First-principles data

At the PET-OMat-S+D3(BJ) (machine-learned potential) level, anhydrous lithium hydroxide (P4/nmm, #129) (-1% biaxial strain in the (001) plane) shows an energy relative to the unstrained structure of 0.556 meV/atom and a direction-averaged in-plane stress σ_ip (positive for tension) of -1.034 GPa. According to PET-OMat-S (machine-learned potential), ZrSi5C4Ge2 (Pmm2, #25) (remark: without LO-TO splitting) has a highest-frequency Γ mode without LO–TO splitting of 713 cm⁻¹.